Simulation summary

We ran DFT (r2SCAN) on Sr<sub>2</sub>AgGa<sub>4</sub>Al<sub>3</sub> in P-4m2, No. 115 and found that its 4d-projected local density of states at the Fermi level per eV per strontium atom is 0.29, its 4d-projected local density of states at the Fermi level per eV per silver atom is 0.077, its 4s-projected local density of states at the Fermi level per eV per gallium atom is 0.041, its 4p-projected local density of states at the Fermi level per eV per gallium atom is 0.34 and its 3p-projected local density of states at the Fermi level per eV per aluminum atom is 0.18.
When C<sub>9</sub>H<sub>11</sub>NO<sub>5</sub>S in P2<sub>1</sub>, No. 4 is calculated with r2SCAN+rVV10, the DOS effective mass m<sub>d</sub>* of the conduction band is 10 m_e, the N<sub>c</sub> at 300 K is 8.2e+20 cm⁻³, the energy offset of the second conduction band from the first is 0.00 eV, the m<sub>h</sub> is 19 m_e, the valence-band density-of-states effective mass is 11 m_e and the effective density of states in the valence band at 300 K is 8.6e+20 cm⁻³.
We ran DFT (r2SCAN) on FeCo<sub>2</sub>Pt<sub>3</sub> in Cmmm, No. 65 and found that its mean net atomic charge of Fe from Bader analysis is 0.87 e, its mean net atomic charge of Co from Bader analysis is 0.55 e and its mean net atomic charge of Pt from Bader analysis is -0.66 e.
We ran DFT (r2SCAN) on Zr<sub>2</sub>Cu<sub>2</sub>Sn in P4/mbm, No. 127 and found that its interband ε<sub>2</sub> at 0.5 eV is 64, its interband ε<sub>2</sub> at 0.75 eV is 42, its interband ε<sub>2</sub> at 1 eV is 34, its interband ε<sub>2</sub> at 1.25 eV is 29, its interband ε<sub>2</sub> at 1.5 eV is 25 and its interband ε<sub>2</sub> at 2 eV is 20.
When MgCdS<sub>2</sub> in Pmn2<sub>1</sub>, No. 31 is calculated with DFT (r2SCAN), the incompressibility is 54 GPa.
When BaPd5As2 in Immm is calculated with DFT (r2SCAN), the D<sub>calc</sub> is 8.98 g/cm3.
When CsTc<sub>2</sub>F<sub>11</sub> in Ibam, No. 72 is calculated with DFT (r2SCAN), the Cs-site V<sub>zz</sub> is 4.86 ×10²¹ V/m², the η of the EFG at Cs is 0.60, the Cs quadrupolar coupling magnitude is 0.403 MHz, the highest-frequency Cs NQR line is 0.083 MHz, the Tc-site V<sub>zz</sub> is -7.33 ×10²¹ V/m² and the η of the EFG at Tc is 0.02.
We ran DFT (r2SCAN) on LaScTaIr<sub>2</sub> in I-4m2, No. 119 and found that its La-site V<sub>zz</sub> is 5.84 ×10²¹ V/m², its η of the EFG at La is 0.00, its La quadrupolar coupling magnitude is 29.1 MHz, its highest-frequency La NQR line is 6.24 MHz, its Sc-site V<sub>zz</sub> is 4.87 ×10²¹ V/m² and its η of the EFG at Sc is 0.00.
We ran DFT (r2SCAN) on LaCuAl in C2/m and found that its R(450 nm) is 53 %, its R(550 nm) is 55 %, its R(633 nm) is 56 % and its R(650 nm) is 57 %.
When ilmenite-type TlSbO<sub>3</sub> in R-3, No. 148 is calculated with hybrid DFT (HSE06), the calculated energy band gap is 3.3 eV.
When RhAc$_{2}$Cl in R$\bar{3}$m is calculated with r2SCAN+rVV10, the avg. Bader vol. (Ac) is 29.3 Å3, the avg. Bader vol. (Rh) is 33.3 Å3 and the avg. Bader vol. (Cl) is 33.2 Å3.
We ran r2SCAN+rVV10 on Ac<sub>4</sub>ThP<sub>5</sub> in I4/m, No. 87 and found that its interband ε<sub>2</sub> at 0.5 eV is 3.4, its interband ε<sub>2</sub> at 0.75 eV is 1.0, its interband ε<sub>2</sub> at 1 eV is 0.61, its interband ε<sub>2</sub> at 1.25 eV is 0.38, its interband ε<sub>2</sub> at 1.5 eV is 2.1 and its interband ε<sub>2</sub> at 2 eV is 6.3.
We ran DFT (r2SCAN) on Nb<sub>2</sub>Fe<sub>3</sub>Ga in P6<sub>3</sub>/mmc, No. 194 and found that its interband ε<sub>2</sub> at 3 eV is 17 and its interband ε<sub>2</sub> at 5 eV is 9.0.
When Ti<sub>2</sub>NbPt in P4<sub>2</sub>/mmc, No. 131 is calculated with DFT (r2SCAN), the 3d-projected local density of states at the Fermi level per eV per titanium atom is 0.76, the 4d-projected local density of states at the Fermi level per eV per niobium atom is 0.51 and the 5d-projected local density of states at the Fermi level per eV per platinum atom is 0.22.
When TlIn<sub>4</sub>Cl<sub>5</sub> in I4/m, No. 87 is calculated with hybrid DFT (HSE06), the calculated min. direct gap is 1.98 eV, the calculated band gap in the presence of spin-orbit coupling is 1.91 eV and the calculated minimum direct band gap with spin-orbit coupling is 1.91 eV.
When La<sub>2</sub>Rh<sub>5</sub>Sb<sub>2</sub> in P4/mmm, No. 123 is calculated with DFT (r2SCAN), the R(450 nm) is 49 %, the R(550 nm) is 52 %, the R(633 nm) is 56 % and the R(650 nm) is 56 %.
When PbEuTe<sub>2</sub> in P4/mmm, No. 123 is calculated with hybrid DFT (HSE06), the calculated min. direct gap is 1.33 eV.
When V15Ru in Pm-3m is calculated with DFT (r2SCAN), the avg. Bader vol. (V) is 12.8 Å3 and the avg. Bader vol. (Ru) is 20.2 Å3.
We ran r2SCAN+rVV10 on KTaSBr<sub>4</sub> in C2, No. 5 and found that its calculated energy band gap is 2.2 eV.
When BaCoSb2 in Cmcm is calculated with r2SCAN+rVV10, the volume per atom is 26 A^3/atom.
When TiNb<sub>2</sub>Te<sub>6</sub> in C2/m, No. 12 is calculated with r2SCAN+rVV10, the formation energy from the elements is -0.6 eV per atom.
When Ag<sub>6</sub>BrCl<sub>5</sub> in P3m1, No. 156 is calculated with r2SCAN+rVV10, the m<sub>n</sub>* parallel to the (001) plane is 0.27 m_e and the electron effective mass along [001] is 0.39 m_e.
We ran DFT (r2SCAN) on CuIn2GeO6 in P1 and found that its m<sub>e</sub>* is 17.00 m_e.
We ran r2SCAN+rVV10 on Cu2Al2Te3S in C2 and found that its elastic constant C<sub>46</sub> is 0.1 GPa.
When MnCo<sub>2</sub> in C2/m, No. 12 is calculated with DFT (r2SCAN), the formation energy from the elements is -0.1 eV per atom.
When RbV2MoO8 in P-1 is calculated with r2SCAN+U, the avg. Bader vol. (Rb) is 27.3 Å3, the avg. Bader vol. (V) is 7.8 Å3, the avg. Bader vol. (Mo) is 9.2 Å3 and the avg. Bader vol. (O) is 17.5 Å3.
When Ba<sub>2</sub>MgGa<sub>2</sub> in C2/m, No. 12 is calculated with DFT (r2SCAN), the mean net atomic charge of Ba from Bader analysis is 1.06 e, the mean net atomic charge of Mg from Bader analysis is 1.10 e and the mean net atomic charge of Ga from Bader analysis is -1.61 e.
We ran r2SCAN + SOC on Sr5Ag2O8 in I4/mmm and found that its VB spin splitting is 0.00 meV, its spin-splitting coefficient α<sub>VB</sub> is 0.00 eV Å, its CB spin splitting is 0.00 meV and its conduction-band spin-splitting coefficient α is 0.00 eV Å.
We ran DFT (r2SCAN) on InTa<sub>3</sub>O<sub>9</sub> in Pnma, No. 62 and found that its calculated min. direct gap is 3.00 eV and its calculated band gap in the presence of spin-orbit coupling is 2.81 eV.
When Bi2OSe2 in P4/nmm is calculated with r2SCAN shifted to the HSE06 gap + SOC, the ordinary refractive index at 589 nm is 3.57 and the refractive index along the c axis at 589 nm is 3.59.
When LiHoPtSn in F-43m, No. 216 is calculated with DFT (r2SCAN) (remark: 4f levels left out), the calculated min. direct gap is 1.50 eV, the calculated band gap in the presence of spin-orbit coupling is 0.85 eV and the calculated minimum direct band gap with spin-orbit coupling is 1.39 eV.
When Mg<sub>3</sub>Cu<sub>4</sub>Al<sub>7</sub> in C2/m, No. 12 is calculated with DFT (r2SCAN), the mean net atomic charge of Mg from Bader analysis is 1.59 e, the mean net atomic charge of Cu from Bader analysis is -2.57 e and the mean net atomic charge of Al from Bader analysis is 0.79 e.